Simulation summary

Compound; Space group; Theory; Remark; Electron band mass [m0]
Al4 Cu1 In1 O8; #160; HSEsol; -; 0.37
LaAt3; Cmcm; r2SCAN+D3(BJ); -; 1.91
Al4 As5 Ga1; #160; GAM; -; 0.08
Ba2 F1 La1 O3; #129; HSEsol; -; 0.73
SrPdBi2O6; R3; r2SCAN+D3(BJ)-ATM; -; 1.16
CaPS3; R-3; DFT (LDA); -; 1.05
As1 K4 Na2 P1; #187; DFT (PBEsol); -; 0.11
Al4 As4 Ga1 In1 P2; #8; HISS+SOC; doubtful; 0.31
LiAgCl2; I-42d; DFT (PBEsol); -; 0.42
KHf2N3; P-3m1; TASK; -; 0.61
Al3 As3 Ga2 N1 P1; #8; DFT (r2SCAN); -; 0.14
As1 Cs1 O3; #59; HLE16; -; 1.06
Al1 Ca2 Ga1 O10 Ta2; #5; DFT (r2SCAN); -; 0.96
S2 Se1 Te1 Zn4; #25; BEEF-vdW; doubtful: it relaxed to a cell whose proportions differ from the given one's by over 8%; 0.33
Br3 Cl5 Sr4; #6; DFT (r2SCAN); -; 0.40
Cd2Mg2S3Se; Amm2; DFT (PBEsol); -; 0.18
Mg1 Se2 Zn1; #166; DFT (PBEsol); doubtful: the gap is so narrow that the bands may be inverted; 0.22
MgZnCdSe3; P1; DFT (LDA); -; 0.10
CaInLiS3; C2/m; WC; -; 0.87
Br6 Lu1 Rb1 Zn1; #149; hybrid DFT (HSE06); -; 0.55
Ag2CdSiSe2Te2; C2; SCAN+rVV10; -; 0.09
Cd1 K2 O4 Sn1; #82; DFT (LDA); -; 0.36
Ag1 Br1 Cl3 Na3; #221; r2SCAN+D3(BJ)-ATM; -; 0.35
LiBeZrAu; F-43m; DFT (r2SCAN); -; 0.99
Cs1 Ga1 Se2; #15; hybrid DFT (HSE06); -; 0.28
GaAl6Sb4As3; R3m; hybrid DFT (HSE06); -; 0.12
O4 Sr3 Zn1; #65; DFT (PBEsol); -; 0.29
Au1 Cu1 Ga2 Se4; #82; hybrid DFT (HSE06); -; 0.08
Al3 In1 Se3 Te1; #8; rev-vdW-DF2; doubtful; 0.36
In3Ga3S3TeSe2; P31m; vdW-DF3-opt1; -; 0.15
Br5 Ca2 I3 Sr2; #8; r2SCAN+D3(BJ); -; 0.79
Al1 Ga1 I6 Sn1; #146; r2SCAN+D3(BJ); -; 1.04